cubic CsKRbSb (F-43m, No. 216); r2SCAN+rVV10; E_f: -0.58 eV per atom
LiPt2 (Fd-3m); DFT-r2SCAN; E_f: -0.47 eV per atom